Calculated properties

At the r²SCAN with spin–orbit coupling level, Pd3In [#221] (remark: not checked against measurements) shows a λ of 0.255, a transport electron-phonon coupling constant λtr of 0.254 and a logarithmic average phonon frequency ω_log of 9.77 meV.